Pb on InGaAs2(001) by r2SCAN with HSE06 band edges (remark: this method failed a lab check: a barrier's change between two contacts on one III–V crystal; this method failed a lab check: a barrier's change between two nitrides or other such compounds on Si or Ge) -> barrier height ΦBn 0.12 eV, barrier height ΦBp 0.40 eV
baddeleyite-type ZrO₂ (001) covered by Sb (0001) by r2SCAN+rVV10 with HSE06 band edges -> barrier height ΦBn 1.53 eV